DFT results

- AuSn₂Sb (gold tin antimonide) (space group R3m, no. 160), (112̄0) surface plane, 6.2 Å slab: r²SCAN+rVV10 (remark: doubtful: it includes the strain energy of another functional's geometry) specific surface energy 0.60 J/m2
- iridium dioxide (space group Pa3̄, no. 205), F_O, 1 out of 16: r²SCAN average DOS within approximately ±0.4 eV of the Fermi level 0.593 states/eV per atom
- CdHgZnSe₃ (cadmium mercury zinc selenide) (space group P3m1, no. 156), Cu_Zn (site 1 of 2), 1 out of 6: SOGGA (remark: doubtful: the moment doesn't fit the electron count, so bands are partly filled on this k-mesh) computed energy separation between the highest filled and lowest empty states 0.000 eV
- Ti-Nb-Ru compound TiNb₂Ru₃ (space group P4/mmm, no. 123), (110) surface plane, 10.7 Å slab: GGA-PBEsol average DOS within approximately ±0.2 eV of the Fermi level 0.928 states/eV per atom
- tribarium silicate (space group I4/mcm, no. 140), Bi_Ba (10-fold site), 1 out of 12: r²SCAN computed widest DOS gap near the Fermi level EF 1.160 eV, computed energy separation between the highest filled and lowest empty states 1.160 eV
- CoNi2CuPt (space group C2): SOGGA magnetic moment 0.63 μ_B/atom
- TiPtO₄ (titanium platinum oxide) (space group I4₁md, no. 109): r²SCAN+D3(BJ) formation energy per atom -1.97 eV per atom
- LaSnSe (lanthanum tin selenide) (space group I4/mmm, no. 139), neutral Vac_Sn, 30-atom supercell, elemental reference states: r²SCAN formation energy E_f 1.01 eV
- Mg-In-Ga compound MgIn₄Ga₄ (space group I4/mmm, no. 139), neutral Heᵢ, 27-atom supercell, elemental reference states: r²SCAN+SOC (remark: doubtful: it includes the strain energy of another functional's geometry) formation energy E_f 2.43 eV
- U-Ru-Sn compound U₂Ru₂Sn (space group P4/mbm, no. 127), (100) surface plane, 3.7 Å slab: PBEsol+SOC average DOS within approximately ±0.2 eV of the Fermi level 3.089 states/eV per atom
- MgMn2Cl6 (space group C2/m), sheet, 1 layer: rVV10 (remark: not the ground state) ionisation energy 6.49 eV
- HgIn₂Se₂Te₂ (space group C2, no. 5): LDA computed widest DOS gap near the Fermi level EF 0.351 eV, computed energy separation between the highest filled and lowest empty states 0.351 eV